Calculated properties

* RuNiP in P-62m: PBEsol electronic DOS in a window of about ±0.2 eV centered on the Fermi energy 0.753 states/eV per atom, Voigt–Reuss–Hill shear modulus 63.40 GPa, Young's modulus (Voigt–Reuss–Hill average) 176.3 GPa, elastic stiffness constant C11 336.5 GPa, elastic stiffness constant C12 275.8 GPa, elastic stiffness constant C13 200.1 GPa
* MgZrPdAg in F-43m: PBEsol electronic DOS in a window of about ±0.2 eV centered on the Fermi energy 0.775 states/eV per atom, mean Fermi velocity ⟨vF⟩ 4.005 10⁵ m/s, Voigt–Reuss–Hill shear modulus 34.37 GPa, Young's modulus (Voigt–Reuss–Hill average) 94.03 GPa, elastic stiffness constant C11 148.4 GPa, elastic stiffness constant C12 104.0 GPa
* CeFeGe3 in I4mm, under uniaxial strain of +2% in the [001] direction: rev-vdW-DF2 (remark: doubtful: the average over energy may be far from the value at the Fermi level itself, and can even change the other way) electronic DOS in a window of about ±0.2 eV centered on the Fermi energy 1.710 states/eV per atom
* RhP in P6_3/mmc: HISS electronic DOS in a window of about ±0.2 eV centered on the Fermi energy 0.410 states/eV per atom, mean Fermi velocity ⟨vF⟩ 7.695 10⁵ m/s